r2SCAN meta-GGA predicts that Mg2SeTe (R-3m) (-1.6% biaxial strain in the (0001) plane) has a strain normal to the (0001) plane of 0.885 %.
r2SCAN meta-GGA gives trigonal B1 Ga1 N1 Sb1 (P3m1, trigonal) ((0001)-plane biaxial strain: +1.2%) a strain normal to the (0001) plane of -0.275 %.
DFT (PBEsol) gives hexagonal Co1 Ge1 Ti1 (P-62m, hexagonal) ((0001)-plane biaxial strain: +3.6%) a strain normal to the (0001) plane of -4.418 %.
r2SCAN meta-GGA predicts that trigonal As2 Cr1 Hf1 (P-3m1, trigonal) ((0001)-plane biaxial strain: +1%) has a strain normal to the (0001) plane of -0.754 %.
r2SCAN+D3(BJ) gives rhombohedral MgTe (magnesium telluride) (R-3m, rhombohedral) ((0001)-plane biaxial strain: -0.5%) a strain normal to the (0001) plane of 0.277 %.
DFT (PBEsol) gives trigonal Ga1 In2 N3 (P-3m1, trigonal) ((0001)-plane biaxial strain: +1%) a strain normal to the (0001) plane of -0.496 %.
r2SCAN meta-GGA gives hexagonal Co1 Ir1 V1 (P63/mmc, hexagonal) ((0001)-plane biaxial strain: -0.75%) a strain normal to the (0001) plane of 0.434 %.
r2SCAN meta-GGA gives rhombohedral Ga1 H6 Y1 (R-3m, rhombohedral) ((0001)-plane biaxial strain: +2%) a strain normal to the (0001) plane of -0.821 %.
HSE06+D3 gives NiO2 (P63mc) (-1.5% biaxial strain in the (0001) plane) a strain normal to the (0001) plane of 1.203 %.
r2SCAN meta-GGA gives trigonal C2 La1 N1 Y2 (P-3m1, trigonal) ((0001)-plane biaxial strain: +2%) a strain normal to the (0001) plane of -1.334 %.
r2SCAN+D3(BJ) gives trigonal Mo2 S7 Se1 W2 (P3m1, trigonal) ((0001)-plane biaxial strain: +0.75%) a strain normal to the (0001) plane of -0.281 %.
r2SCAN meta-GGA predicts that rhombohedral Al4 Co1 Pt2 (R-3m, rhombohedral) ((0001)-plane biaxial strain: +2.4%) has a strain normal to the (0001) plane of -1.580 %.